Computed values

| compound | symmetry | functional | result |
|---|---|---|---|
| Sr4SbAsO | I4mm, tetragonal | r²SCAN+rVV10 shifted to the HSE06 gap | long-wavelength index of refraction 2.63; ε_inf 6.91; refractive index at 589 nm 3.06; optical birefringence (λ → ∞) 0.050; refractive-index anisotropy at 589 nm 0.147; direct optical absorption onset E_onset at 1 μm⁻¹ 1.81 eV |
| KPbB5O9 | P21/c, monoclinic | DFT-r2SCAN | C44 14.6 GPa; C55 28.9 GPa; C66 28.0 GPa; C15 -6.1 GPa; C25 1.3 GPa; C35 -6.7 GPa |
| Cd5OS4 | I-4m2 | DFT-r2SCAN | ratio of bulk to shear moduli (K/G) 4.11; longitudinal elastic wave velocity (vl) 4.19 km s⁻¹; S-wave velocity VS 1.79 km s⁻¹; vm 2.03 km s⁻¹; Debye temperature θD 212 K; lower limit of lattice thermal conductivity 0.53 W m-1 K-1 |
| YPdAl6 | P4/mmm, tetragonal | DFT-r2SCAN | abs. cross section per particle volume (small sphere in water, 400–700 nm) 11 μm²/μm³; abs. cross section per particle volume (small sphere in water, 700–1350 nm) 4.0 μm²/μm³ |